First-principles data

trigonal Ca2PbO3 (P-3m1, #164) by DFT-LDA => elastic stiffness constant C13 81.36 GPa, elastic stiffness constant C33 215.2 GPa, elastic stiffness constant C44 78.66 GPa, VRH Poisson's ratio 0.255, longitudinal acoustic velocity (polycrystalline average) 5.809 km/s, polycrystalline transverse sound velocity 3.330 km/s
trigonal BaHfTa2O8 (P-3m1, #164) by DFT (PBEsol) => elastic stiffness constant C13 34.78 GPa, elastic stiffness constant C33 94.24 GPa, elastic stiffness constant C44 18.40 GPa, VRH Poisson's ratio 0.345, longitudinal acoustic velocity (polycrystalline average) 3.948 km/s, polycrystalline transverse sound velocity 1.920 km/s
trigonal LaSiNbO6 (P-31c, #163) by HSE06 hybrid DFT => elastic stiffness constant C13 102.0 GPa, elastic stiffness constant C33 209.8 GPa, elastic stiffness constant C44 60.21 GPa, VRH Poisson's ratio 0.324, longitudinal acoustic velocity (polycrystalline average) 7.001 km/s, polycrystalline transverse sound velocity 3.575 km/s
Zr3SiO8 (I-42m) by DFT (PBEsol) => elastic stiffness constant C13 128.8 GPa, elastic stiffness constant C33 349.3 GPa, elastic stiffness constant C44 6.88 GPa, VRH Poisson's ratio 0.417